crystal; symmetry; method; remark; mixing energy relative to Cu2Ti3TeP6O24 and Ag2Ti3TeP6O24 in the R3 structure [meV per atom]
rhombohedral Ti3AgCuTeP6O24; No. 146; SCAN; doubtful: it includes the strain energy of another functional's geometry; 5.310